| Compound | Symmetry | Method | Result | experimental value |
|---|---|---|---|---|
| hexagonal barium gold antimonide (BaAuSb) | P6$_3$/mmc | HSE06 with spin-orbit coupling | computed band gap 0.00 eV | - |
| cubic lanthanum chloride (LaCl) | Fm$\bar{3}$m | PBE | average volume per atom 25.1 Å^3/atom | - |
| trigonal nickel cobalt fluoride (Ni$_2$CoF$_6$) | P312 | PBE | E$_{form}$ -1.68 eV per atom | - |
| tetragonal rubidium chromium chloride (RbCrCl$_3$) | P4/mbm | r2SCAN+U+rVV10 | energy advantage of parallel spin alignment over the best alternative arrangement 8 meV per magnetic atom | - |
| LiLuIrSb | F-43m | PBE | total magnetic moment per atom 0.00 Bohr magnetons per atom | - |
| NaZnN | Cmme | r2SCAN | density ρ 3.78 g/cm3; cohesion energy 2.53 eV per atom | - |
| monoclinic Ti$_3$Mg$_8$Ca$_8$Si$_5$O$_{32}$ | Pm | r2SCANh | computed band gap 6.17 eV | - |
| rhombohedral Sr$_3$Bi$_2$ intermetallic | R$\bar{3}$c | PBE | average volume per atom 46.8 Å^3/atom | - |
| rhombohedral TlSBr$_7$ | R3 | r2SCAN+rVV10 | computed direct gap E$_g$^dir 2.30 eV | - |
| HgPtO2 | C2/m | r2SCAN+rVV10 | average volume per atom 14.6 Å^3/atom | - |
| tetragonal barium lanthanum tantalum oxide (Ba$_2$LaTaO$_6$) | I4/m | r2SCAN | high-frequency dielectric constant ε$_∞$ (r2SCAN) 4.31 | - |
| Fe(OH)2 | P-3m1 | PBE | E$_{form}$ -0.89 eV per atom | formation enthalpy = -569 kJ/mol (C6 type, 298.15 K) |